DFT results

Formula & Symmetry & Theory & ΔE$_{f}$ [eV/atom] \\
\hline
Au4Sn5Bi & Immm & DFT-r2SCAN & -0.01 \\
tetragonal Br2 Rb2 Se2 U1 & #139 & r2SCAN+rVV10 & -1.72 \\
monoclinic Ag1 I4 K2 & #11 & r2SCAN+rVV10 & -1.01 \\
Pt2PdIn & P4/mmm & DFT-r2SCAN & -0.45 \\